- Ga- and Ta-codoped o-Hf0.5Zr0.5O2 (Pca2₁), Ga at 12.5% and Ta at 12.5% of the cation sublattice, stress-free, one quasi-random Hf12Zr12Ga4Ta4O64 cell, single domain, axis 1 the long one and 3 along the polarization as counted from fluorite: r2SCAN+rVV10 (remark: not checked against measurements) piezoelectric tensor component e31 -3.57 C/m2, piezoelectric tensor component e32 -2.37 C/m2, piezoelectric tensor component e15 -0.51 C/m2, piezoelectric tensor component e24 0.83 C/m2